{"compound": "the gas-phase reaction TeH(tBu) → Te + isobutane", "method": "PBE0-D3(BJ)", "modulus of the imaginary harmonic frequency of the transition structure [cm^-1]": 944, "interatomic distance between tellurium and hydrogen in the transition state, for the bond that breaks [angstrom]": 1.697, "interatomic distance between tellurium and carbon in the transition state, for the bond that breaks [angstrom]": 2.533, "forming C-H bond length in the transition state [angstrom]": 1.483}
{"compound": "gas-phase reaction AsH2(tBu) + HF → AsH2F + isobutane", "method": "PBE0-D3(BJ)", "modulus of the imaginary harmonic frequency of the transition structure [cm^-1]": 1209, "interatomic distance between fluorine and hydrogen in the transition state, for the bond that breaks [angstrom]": 1.322, "interatomic distance between arsenic and carbon in the transition state, for the bond that breaks [angstrom]": 2.465, "forming C-H bond length in the transition state [angstrom]": 1.314, "forming As-F bond length in the transition state [angstrom]": 2.189}
{"compound": "gas-phase reaction PtCp2 + H2O → PtCp(OH) + CpH", "method": "PBE0-D3(BJ)", "modulus of the imaginary harmonic frequency of the transition structure [cm^-1]": 1174, "interatomic distance between oxygen and hydrogen in the transition state, for the bond that breaks [angstrom]": 1.252, "interatomic distance between platinum and carbon in the transition state, for the bond that breaks [angstrom]": 3.061, "forming C-H bond length in the transition state [angstrom]": 1.359, "forming Pt-O bond length in the transition state [angstrom]": 2.050}
{"compound": "gas-phase reaction TiCp2Cl2 + H2O → TiCpCl2(OH) + CpH", "method": "PBE0-D3(BJ)", "modulus of the imaginary harmonic frequency of the transition structure [cm^-1]": 1159, "interatomic distance between oxygen and hydrogen in the transition state, for the bond that breaks [angstrom]": 1.268, "interatomic distance between titanium and carbon in the transition state, for the bond that breaks [angstrom]": 3.737, "forming C-H bond length in the transition state [angstrom]": 1.363, "forming Ti-O bond length in the transition state [angstrom]": 1.939}
{"compound": "gas-phase reaction SbH2(NiPr2) → SbH2(NHiPr) + propene", "method": "PBE0-D3(BJ)", "modulus of the imaginary harmonic frequency of the transition structure [cm^-1]": 1549, "interatomic distance between carbon and hydrogen in the transition state, for the bond that breaks [angstrom]": 1.595, "interatomic distance between nitrogen and carbon in the transition state, for the bond that breaks [angstrom]": 1.539, "forming N-H bond length in the transition state [angstrom]": 1.195}
{"compound": "gas-phase reaction IrHF5 → IrF4 + HF", "method": "PBE0-D3(BJ)", "modulus of the imaginary harmonic frequency of the transition structure [cm^-1]": 1266, "interatomic distance between iridium and hydrogen in the transition state, for the bond that breaks [angstrom]": 1.633, "interatomic distance between iridium and fluorine in the transition state, for the bond that breaks [angstrom]": 1.988, "forming F-H bond length in the transition state [angstrom]": 1.376}
{"compound": "the gas-phase reaction Cd(NEtMe)2 → CdH(NEtMe) + MeN=CHMe", "method": "PBE0-D3(BJ)", "modulus of the imaginary harmonic frequency of the transition structure [cm^-1]": 835, "interatomic distance between carbon and hydrogen in the transition state, for the bond that breaks [angstrom]": 1.528, "interatomic distance between cadmium and nitrogen in the transition state, for the bond that breaks [angstrom]": 2.281, "forming Cd-H bond length in the transition state [angstrom]": 1.876}
{"compound": "the gas-phase reaction Se(NMe2)2 → SeH(NMe2) + MeN=CH2", "method": "PBE0-D3(BJ)", "modulus of the imaginary harmonic frequency of the transition structure [cm^-1]": 599, "interatomic distance between carbon and hydrogen in the transition state, for the bond that breaks [angstrom]": 1.332, "interatomic distance between selenium and nitrogen in the transition state, for the bond that breaks [angstrom]": 2.493, "forming Se-H bond length in the transition state [angstrom]": 1.776}
{"compound": "gas-phase reaction AlH2F → AlH + HF", "method": "PBE0-D3(BJ)", "magnitude of the imaginary vibrational wavenumber at the saddle point [cm^-1]": 1275, "Al-H separation at the saddle point for the dissociating bond [angstrom]": 1.733, "Al-F separation at the saddle point for the dissociating bond [angstrom]": 1.928, "F-H bond length in the transition state (forming bond) [angstrom]": 1.186}
{"compound": "gas-phase reaction cyclo[CH(CH2CH3)CH2CH2CH2CH2CH2] → cyclo[C(CH2CH3)CH2CH2CH2CH2CH] + H2", "method": "ωB97M-V", "magnitude of the imaginary vibrational wavenumber at the saddle point [cm^-1]": 2036, "shortest C-H distance in the transition state (breaking bond) [Å]": 1.420, "longest C-H distance in the transition state (breaking bond) [Å]": 1.654, "length of the forming H-H bond at the TS [angstrom]": 1.212}
{"compound": "gas-phase reaction Te(iPr)2 + H2O → Te(iPr)(OH) + C3H8", "method": "PBE0-D3(BJ)", "modulus of the imaginary harmonic frequency of the transition structure [cm^-1]": 1517, "interatomic distance between oxygen and hydrogen in the transition state, for the bond that breaks [angstrom]": 1.168, "interatomic distance between tellurium and carbon in the transition state, for the bond that breaks [angstrom]": 2.667, "forming C-H bond length in the transition state [angstrom]": 1.477, "forming Te-O bond length in the transition state [angstrom]": 2.220}
{"compound": "gas-phase reaction PCl3 + H2O → PCl2(OH) + HCl", "method": "PBE0-D3(BJ)", "modulus of the imaginary harmonic frequency of the transition structure [cm^-1]": 482, "interatomic distance between oxygen and hydrogen in the transition state, for the bond that breaks [angstrom]": 1.104, "interatomic distance between phosphorus and chlorine in the transition state, for the bond that breaks [angstrom]": 2.937, "forming Cl-H bond length in the transition state [angstrom]": 1.637, "forming P-O bond length in the transition state [angstrom]": 1.967}